formula; symmetry; method; result
AgZn2BO4; No. 121; SevenNet-0 (machine-learned potential); "elastic constant C44 55.63 GPa; Poisson's ratio (Hill average) 0.361; longitudinal speed of sound in a polycrystal 5.777 km/s; transverse speed of sound in a polycrystal 2.697 km/s; elastic Debye temperature 408.2 K"
NbB4; No. 71; PET-OMat-S (machine-learned potential); "shear modulus (Hill average) 174.7 GPa; Young's modulus (Hill average) 417.9 GPa; Poisson's ratio (Hill average) 0.196; longitudinal speed of sound in a polycrystal 9.708 km/s; transverse speed of sound in a polycrystal 5.970 km/s; elastic Debye temperature 935.2 K"